Task: estimate the PET-OMat-S (machine-learned potential) result for Pb2HfZrO6 [I4mm] (+2% biaxial strain in the (110) plane, other dimensions held).
Answer: strain energy 9.534 meV/atom and mean in-plane stress (negative in compression) 4.817 GPa